Simulation summary

Within ωB97M-V/SMD//B3LYP-D4 with no outer waters and a literature proton hydration energy, the aqueous equilibrium [Ni(C10H12N2O8)(H2O)]²⁻ ⇌ [Ni(C10H12N2O8)(OH)]³⁻ + H⁺ (ligand, in any protonation state: ethylenediaminetetraacetate) (remark: this method missed its lab check; the method's mean absolute error on like measurements is 4.1 log units; a species may have a lower form) is found to have a pKa at 25 °C of 16.8 and a standard Gibbs energy of reaction at 25 °C of 96.0 kJ/mol.
the aqueous equilibrium [In(C2H3N3)2(H2O)4]³⁺ ⇌ [In(C2H3N3)2(OH)(H2O)3]²⁺ + H⁺ (ligand, in any protonation state: 1,2,4-triazole) was studied in r2SCAN-D4/SMD//B3LYP-D4 with 12 explicit outer waters (remark: the same calculation in ωB97M-V/SMD missed its lab check; the method's mean absolute error on like measurements is 2.6 log units), where its pKa at 25 °C equals 2.4.
Within ωB97M-V/C-PCM//B3LYP-D4 with no outer waters and a literature proton hydration energy, the acid ionization [TaO(C₂HO₄)(C₂O₄)(H₂O)₂](aq) ⇌ H⁺(aq) + [Ta(C₂O₄)₂(OH)₂(H₂O)]⁻(aq) (ligand, in any protonation state: oxalate) (remark: the same calculation in ωB97M-V/SMD missed its lab check) is found to have a pKa at 25 °C of -13.3.
the dissociation of aqueous [FeCl₂(H₂O)₄] into [FeCl₂(OH)(H₂O)₂]⁻, H⁺ and H₂O was studied in ωB97M-V/SMD//B3LYP-D4 with no outer waters and a literature proton hydration energy (remark: this method missed its lab check; the method's mean absolute error on like measurements is 4.1 log units), where its pKa at 25 °C equals 6.5 and its standard Gibbs energy of reaction at 25 °C equals 37.0 kJ/mol.